First-principles data

Compound	System	Theory	Remark	Lower-bound estimate of the decadic logarithm of the uptake-rate ratio of TiN(100) to Si₃N₄ at 150 °C	Lower-bound estimate of the decadic logarithm of the uptake-rate ratio of TiN(100) to Si₃N₄ at 250 °C	Lower-bound estimate of the decadic logarithm of the uptake-rate ratio of TiN(100) to Si₃N₄ at 350 °C	Upper limit of log10 of the uptake rate on TiN(100) over that on Si₃N₄ at 150 °C	Upper limit of log10 of the uptake rate on TiN(100) over that on Si₃N₄ at 250 °C	Upper limit of log10 of the uptake rate on TiN(100) over that on Si₃N₄ at 350 °C
bare TiN(100) versus amorphous Si3N4 with 4.3 NH2 and 4.3 NH per nm²	initial uptake of bis(cyclopentadienyl)ruthenium after the inhibitor 3-hexyne (100 Pa; a layer with a one-molecule gap in each cell wherever it stays), precursor at 10 Pa	transition-state theory on optB88-vdW//r2SCAN+rVV10 (no better than guessing on published processes)	r2SCAN+rVV10 missed its lab check on sticking probabilities; first steps on ideal surfaces, not a film's selectivity; one patch of a glass that a learned potential made; the limits are for a further step that takes 1 s or no time; the slab has a lower form; this approach missed its lab check on selectivity; uptake on TiN(100) is rough	10.7	8.8	7.6	13.4	11.0	9.4